1. BN, knocked-on nitrogen atom, hexagonal BN structure, bonded to 3 B, 192-atom cell at 0 K, at r2SCAN+rVV10's lattice, kicked about 3° off [10-10], 57° from pointing at a bonded neighbour, on a line that passes 0.1 Å from the B atom 2.9 Å ahead: r2SCAN molecular dynamics (remark: not checked against measurements; from the kinematics of one head-on collision with a free atom) minimum xenon ion kinetic energy to reach the recoil threshold for any stable defect 89.3 eV, threshold electron energy for any lasting knock-on damage 170 keV